Computed values

ZrTiSi2O8 (Pm)
functional: B3LYP
computed E_gap: 6.29 eV

In2NP (P3m1)
functional: DFT-PBEsol
lowest zone-center optical phonon frequency (negative if imaginary): 56.57 cm^-1